| compound | system | functional | remark | result |
|---|---|---|---|---|
| H2* dissociation to 2 H* on CH2CHCHCH2/Ru(0001) at a coverage of 2.0 CH2CHCHCH2/nm² | slab cell with a surface area of 1.02 nm² | r²SCAN+rVV10//rev-vdW-DF2 | the same calculation in rev-vdW-DF2 missed its lab check on clean surfaces' barriers; an adsorbed state may be short-lived | intrinsic activation energy of the surface step, from the adsorbed reactant 0.02 eV |
| the reaction HI* → H* + I* on Mo(110) | - | r²SCAN+rVV10//rev-vdW-DF2 | the same calculation in rev-vdW-DF2 missed its lab check; the saddle is mainly another motion than the bond's breaking | intrinsic activation energy of the surface step, from the adsorbed reactant 0.01 eV; transition-state energy relative to the gas-phase reactant -0.99 eV |
| reaction Rh(EtCp)(CO)* → Rh(CO)* + (EtCp)* on Rh(111) | - | r²SCAN+rVV10//rev-vdW-DF2 | the same calculation in rev-vdW-DF2 missed its lab check; DFT didn't follow the whole path; the slab's lower magnetic state isn't used | intrinsic activation energy of the surface step, from the adsorbed reactant 0.67 eV |